Simulation summary

Crystal	Space group	System	Method	Remark	Result
Cu2HgSiS4	Pc	-	HSE06	-	calculated lowest direct bandgap 1.962 eV
orthorhombic Cu2SiSe3	Imm2, No. 44	-	mBEEF	doubtful: so small a gap may close between the k-points	calculated energy gap 0.06 eV
tetragonal Cs3RbN6Cl2	P4, No. 75	-	SCAN+rVV10	-	ΔE_f -0.94 eV atom⁻¹
ZnY2ScC	P4/mmm	-	OFR2	-	electronic DOS in a window of about ±0.2 eV centered on the Fermi energy 0.850 states/eV per atom
orthorhombic ordered Mg0.5Hg0.5S	Pmc2_1, No. 26	-	GW (G0W0 from r2SCAN)	-	calculated energy gap 2.42 eV
monoclinic Pb4CdTe2Se3	Cm, No. 8	-	PBEsol	-	maximum zone-centre phonon frequency ω_max of the modelled cell 135.9 cm-1
tetragonal Fr2NaBiH2F4	I4/mmm, No. 139	-	HSE06	-	lowest zone-center optical phonon frequency (negative if imaginary) 46.45 cm-1
orthorhombic ordered W0.75Mo0.25Ta2	Immm, No. 71	-	HSE06	-	electronic DOS in a window of about ±0.4 eV centered on the Fermi energy 0.785 states/eV per atom
orthorhombic dipotassium diselenide	Cmce, No. 64	-	PBEsol	-	total (electronic + ionic) dielectric constant 7.6
rhombohedral PbMgS2	R-3m, No. 166	-	r2SCAN	-	mean atomic volume 22.0 Å³ per atom
trigonal HfZrTiS6	P3m1, No. 156	-1.5% uniaxial deformation along [11-20]	r2SCAN+D3(BJ)	without LO-TO splitting	ω_max(Γ) 374 cm-1
CsCo2P2	I4/mmm	-	GAM	without LO-TO splitting	ω_max(Γ) 404 cm-1